Simulation summary

Within GW (G₀W₀@r2SCAN), the neutral Va_P defect (site 5 of 5) in Ba₂P₇I (space group P2₁/m, #11) (40-atom host supercell) is found to have a theoretical maximum gap around the Fermi energy of 1.367 eV and a theoretical gap between the highest occupied and lowest unoccupied levels of 1.367 eV.

A sheet of Hf2ZrS4Se2 was studied in r²SCAN, where its electron affinity equals 5.08 eV.

Within PBEsol, RuMoGe (space group P-6m2, #187) is found to have an E_form of -0.19 eV/atom.

Within HSE12, the In₆Pt₄Ba (001) surface (space group I-42m, #121) (14.9 Å thick film) is found to have a near-Fermi-level density of states (DOS, window half-width ≈ 0.2 eV) of 0.382 states/eV per atom.